Calculated properties

crystal, space group, method, formation energy [eV per atom]
NiCl3 (nickel chloride), "P-1, triclinic", r2SCAN+U+rVV10, -0.63